Q: What does optB86b-vdW give for TiNb4 (C2/m)?
A: The density of states within about 0.2 eV of the Fermi energy is 1.514 states/eV per atom.

Q: What does SCAN+rVV10 give for C4MnMo5N4Ru2 (P3m1) (close pair) (remark: doubtful: it includes the strain energy of another functional's geometry)?
A: The energy of the pair relative to the two isolated defects is -0.590 eV.

Q: What does PBEsol give for Ag2GeSe8SiSn2 (C2)?
A: The calculated VBM–CBM gap is 0.0 eV.

Q: What does HSE12s give for a substitutional S impurity at the Te site in palladium telluride (Pd2Te3) (R-3c) (1 in 18)?
A: The density of states within about 0.4 eV of the Fermi energy is 0.437 states/eV per atom.

Q: What does PBEsol give for the (0 0 1) face of Fe2CoPt3 intermetallic (P2/m) (13.0 Å film)?
A: The calculated VBM–CBM gap is 0.0 eV.

Q: What does r²SCAN give for the (0 1 0) face of barium iron nitride (BaFeN3) (C2/m) (8.9 Å film)?
A: The magnetic moment is 0.3 μB per atom.

Q: What does HSE06 give for the (11-20) face of UHg2 intermetallic (P6/mmm) (12.7 Å film)?
A: The calculated VBM–CBM gap is 0.0 eV.

Q: What does r2SCAN+SOC give for hafnium tantalum carbide (HfTa5C6) (P-3m1)?
A: The density of states within about 0.4 eV of the Fermi energy is 0.287 states/eV per atom.